Calculated properties

PBEsol ΔSCF on r²SCAN+rVV10 geometries gives a surface Al atom (bonded to 5 O, and to O of the adsorbate; 1.9 Å below the adsorbate-free surface's top heavy atom) beside intact adsorbed benzaldehyde on amorphous Al2O3 with 7.2 OH per nm² (coverage 0.90 per nm²) (remark: its lab check passed, but had no case like this; one small patch, and a learned potential made the glass; the surface is metastable, as it has a lower form) a core-level Al 2p3/2 binding-energy shift (relative to the substrate's own line) of 0.76 eV.